DFT results

Task: estimate the HSE06 result for an O vacancy with added H near the interface of amorphous HfO2 on amorphous Al2O3 (5.5 Å into the amorphous HfO2 from interface 1) (remark: one site in one model).
Answer: M_tot (spin) for charge state +1 0.00 μ_B, closest-neighbor bond length of the H atom, to Hf, charge state +1 2.192 Å and IAO atomic charge of H for the defect in charge state +1 -0.37 e

Q: What does HSE06 give for the C_Si–F complex near the interface between SiO₂ and the polar faces of 4H-SiC (3.2 Å into the 4H-SiC from interface 1, the Si face, (0001), of 4H-SiC against SiO2) (remark: one site in one model; its depth differs with its charge)?
A: The M_tot (spin) for charge state -1 is 0.00 μ_B.